Calculated properties

Calculations on the nearest metal to an H on metal at interstitial H (charge -1) in low-density non-crystalline InGaZnO4 (mass density 5.24 g/cm³) with LAK on r2SCAN geometries (remark: such values missed their lab check; a learned potential made the glass; some sites aren't minima in HSE06; some sites include a lasting rearrangement of the glass; most sites probably have a lower form) yield a magnitude of the ⁶⁷Zn quadrupole coupling constant C_Q, averaged over 12 sites where the metal is Zn of 21.4 MHz, a smallest absolute ⁶⁷Zn quadrupole coupling constant C_Q among 12 sites occupied by Zn of 8.6 MHz, a largest absolute ⁶⁷Zn NQCC (C_Q) of 12 sites with Zn in that position of 38.7 MHz and a variability (1 SD) in the magnitude of the ⁶⁷Zn QCC (C_Q) across 12 Zn-occupied sites of 9.2 MHz.
Calculations on the nearest metal to an H on metal at an O vacancy holding two H (charge 0) in amorphous In-Zn mixed oxide with a molar In-to-Zn ratio of 1:3 with r²SCAN (remark: such values missed their lab check; a learned potential made the glass; some sites include a lasting rearrangement of the glass) yield a magnitude of the ⁶⁷Zn quadrupole coupling constant C_Q, averaged over 7 sites where the metal is Zn of 19.7 MHz, a smallest absolute ⁶⁷Zn quadrupole coupling constant C_Q among 7 sites occupied by Zn of 14.0 MHz, a largest absolute ⁶⁷Zn NQCC (C_Q) of 7 sites with Zn in that position of 30.3 MHz and a variability (1 SD) in the magnitude of the ⁶⁷Zn QCC (C_Q) across 7 Zn-occupied sites of 5.2 MHz.
With HSE06 on r2SCAN geometries, we obtain for a metal with a share of the trapped electrons at an O vacancy holding one H (charge -1; with two electrons trapped on metals) in amorphous oxide with a metal composition of In:Ga:Zn = 5:1:6 (remark: such values missed their lab check; a learned potential made the glass; most sites may ionize in a larger cell; most sites are probably less stable than at charge +1) a magnitude of the ⁶⁷Zn quadrupole coupling constant C_Q, averaged over 5 sites where the metal is Zn of 13.7 MHz, a smallest absolute ⁶⁷Zn quadrupole coupling constant C_Q among 5 sites occupied by Zn of 7.8 MHz, a largest absolute ⁶⁷Zn NQCC (C_Q) of 5 sites with Zn in that position of 19.7 MHz and a variability (1 SD) in the magnitude of the ⁶⁷Zn QCC (C_Q) across 5 Zn-occupied sites of 5.0 MHz.
Calculations on the nearest metal to an H on metal at interstitial H (charge -1) in amorphous Ga-Zn oxide (Ga:Zn = 1:1) with LAK on r2SCAN geometries (remark: such values missed their lab check; a learned potential made the glass; some sites include a lasting rearrangement of the glass; most sites probably have a lower form) yield a magnitude of the ⁶⁷Zn quadrupole coupling constant C_Q, averaged over 6 sites where the metal is Zn of 26.5 MHz, a smallest absolute ⁶⁷Zn quadrupole coupling constant C_Q among 6 sites occupied by Zn of 19.3 MHz, a largest absolute ⁶⁷Zn NQCC (C_Q) of 6 sites with Zn in that position of 34.2 MHz and a variability (1 SD) in the magnitude of the ⁶⁷Zn QCC (C_Q) across 6 Zn-occupied sites of 5.1 MHz.